DFT results

formula & case & theory & remark & gas-phase electronic energy component of the Gibbs free energy of activation at 25 °C [kJ mol⁻¹] & solvation part of ΔG_act (continuum model, T = 25 °C) [kJ mol⁻¹] & ZPE contribution to ΔG‡ at 25 °C [kJ mol⁻¹] & ΔH_therm contribution to ΔG‡(25 °C) [kJ mol⁻¹] & entropy term (-TΔS) of the free energy barrier at 25 °C [kJ mol⁻¹] \\
\hline
rupture of the Si–N linkage upon HF2⁻ attack on SiF3–NHSi(NH2)3 (a molecular model of silicon nitride) in aqueous media & 3 added explicit waters, c(etchant) = 1 mol/L, along the associative path & ωB97M-V/SMD//B3LYP-D4 & this method missed its lab check; another path, with a much lower barrier, may be taken instead; ωB97M-V's Si-N barriers are far below those from measured etch rates & -1.6 & 54.1 & -7.4 & 0.3 & -2.4 \\
Ge-Ge oxidation step for SiGe in aqueous H2O2 (cluster model: Ge(GeH3)(SiH3)(OH)-GeH3) & microsolvated by 3 additional waters, 1 mol/L etchant, concerted oxidation & ωB97M-V/SMD//B3LYP-D4 & this method missed its lab check; a lower path may exist; ωB97M-V's barriers for Ge and SiGe are far above those from measured etch rates & 61.3 & 35.2 & 0.2 & 0.7 & 51.9 \\